DFT results

B2 VRu (space group #221), Ge at the vanadium position, 25% Ge-doped / DFT (r2SCAN) (remark: doubtful: the cells may be in different spin or electronic states, so their differences needn't come from the stated change) / a-axis length 2.995 Å / mean distance between the dopant and its 8 nearest neighbours 2.594 Å / relative change in volume per atom 0.855 %